DFT results

rhombohedral V3InO6 (R3) by DFT-r2SCAN → DOS near E_F (about ±0.4 eV) 0.374 states/eV per atom, spin polarization near E_F 100 %, largest atomic spin magnetic moment 1.923 Bohr magnetons, formation energy referenced to the R-3c phases of In2O3 and V2O3 47.06 meV per atom
hexagonal Sc3Co2In4 (P-6) by BEEF-vdW → DOS near E_F (about ±0.4 eV) 0.614 states/eV per atom, spin polarization near E_F -12.22 %, largest atomic spin magnetic moment 0.613 Bohr magnetons